Simulation summary

HSE12s gives a (0 0 1) slab of tetragonal ZnSb₂ (space group P4₃2₁2, No. 96) (10.5 Å film) an electron affinity of 3.48 eV.

PET-MAD-S 1.6+D3(BJ) (machine-learned potential) gives a 2D form of rhombohedral ordered In₀.₅Ga₀.₅S₀.₅Te₀.₅ (space group R3m, No. 160) (1 layer) a cleavage energy of 0.33 J/m2.

PBEsol predicts that MnReIr8 (space group P4/m) has a computed band gap of 0.00 eV.

optPBE-vdW predicts that selenium replacing antimony (next to 1 Ga and 3 In) in orthorhombic In₂Ga₄AlSb₇ (space group Imm2, No. 44) (1 in 14) has a computed gap between filled and empty levels of 0.000 eV.

LDA+SOC predicts that a (0 0 1) slab of tetragonal Rb (space group I4/mmm, No. 139) (16.0 Å film) (remark: doubtful) has a density of states within about 0.2 eV of the Fermi level of 1.091 states/eV per atom.

optPBE-vdW predicts that a neutral Cu-on-Se antisite in CuMn2InSe4 (space group I-42m) (32-atom cell) (remark: doubtful) has a net spin moment of the cell of 0.334 μB and a largest spin moment on one atom of 4.048 μB.

HSE06 gives tetragonal Pb₄CdS₅ (space group I4/m, No. 87) a computed smallest direct gap of 1.506 eV.

PBEsol gives the (11-20) surface of Na2TaVSe4 (space group P-6m2) (5.2 Å film) a surface energy of 0.82 J/m2.

LDA gives RhCo (space group I41/amd) a net moment of 0.61 μB/atom.

r²SCAN gives a neutral ruthenium-on-aluminum antisite defect (next to 4 Al and 4 Ru) in cubic TiRuAl₂ (space group F-43m, No. 216) (32-atom cell) (remark: doubtful: the moment doesn't fit the electron count, so bands are partly filled on this k-mesh) a net spin moment of the cell of 4.852 μB and a largest spin moment on one atom of 1.545 μB.

LDA predicts that Co substituting for Al (next to 8 Al and 4 Ti) in TiAl2 (space group I41/amd) (1 in 16) has a substitution energy of 0.37 eV.

HSE06 gives phosphorus replacing oxygen (2-fold site) in trigonal ordered Rb₁.₅Na₀.₅WO₄ (space group P-3m1, No. 164) (1 in 16) a computed widest gap near the Fermi level of 2.214 eV, a computed gap between filled and empty levels of 1.386 eV, a net spin moment of the cell of 1 μB and a largest spin moment on one atom of 0.439 μB.

r²SCAN gives a (11-20) slab of hexagonal Au₃Zn (space group P-6m2, No. 187) (8.7 Å film) a work function of 4.73 eV.

HISS+SOC gives a (1 1 0) slab of tetragonal AgBiF₄ (space group I4₁md, No. 109) (10.8 Å film) a computed smallest direct gap of 4.857 eV.

PBEsol gives a (0 1 0) slab of orthorhombic TiV₆Mo₅ (space group Cmmm, No. 65) (12.9 Å film) a surface energy of 2.88 J/m2.

r²SCAN+rVV10 gives TlAsTe2 (space group R3m) a hole mass (harmonic mean over directions) of 0.364 m_e.